Simulation summary

| Compound | Symmetry | Functional | Remark | Result |
|---|---|---|---|---|
| SrNaP | P4/nmm | PET-OMat-S (machine-learned potential) | without LO-TO splitting | ω_max(Γ) 260 1/cm |
| rock-salt GaAs | Fm-3m | PBEsol+SOC | - | density of states N(E) averaged over approximately E_F ± 0.2 eV 0.508 states/eV per atom; ⟨v_F⟩ 9.552 10⁵ m/s |
| W5AlTa4 | P4/mmm | SevenNet-0 (machine-learned potential) | - | average volume per atom 16.8 Å3/atom |
| ordered Sn0.2Si0.4Ge0.4 | Cm | mBJ | - | theoretical electronic band gap 0.79 eV |